DFT results

* amorphous SiO2 with 4.1 OH/nm², reaction [C4H7O2]* + HfCl4 → Cl* + [C4H7O2]HfCl3 at a full inhibitor layer of butanoic acid (bound by nPrCOOH + OH* → C4H7O2* + H2O; 3.4 per nm²), 1.45 nm² supercell, gas pressure 10 Pa: transition-state theory on ωB97M-V//r²SCAN+rVV10 (remark: not checked against measurements; an unconfirmed saddle; one patch of a glass that a learned potential made; the slab has a lower form; with estimated vibrations) Arrhenius activation energy of the reaction from the adsorbed state (250 °C) 1.53 eV, log10 of the rate constant of the reaction from the adsorbed state in s⁻¹ (250 °C) -1.6, log10 of the reverse rate constant in s⁻¹ (250 °C) 2.4, log10 of the reaction probability per collision (250 °C) -2.7